## UFe8Al4 (I4/mmm), Co substituting for Fe (site 2 of 2), 6.25% Co
GGA-PBEsol results
remark: doubtful: differences from other cells or methods may come from unequal k-meshes, smearings or other settings
lattice volume change on a per-atom basis: -0.111 %

## AlGaCu2Se4 (I-42m), bromine-for-selenium substitution, 1/16 substitution
DD-r2SCANH results
calculated HOMO-LUMO energy gap ΔEHL: 0.000 eV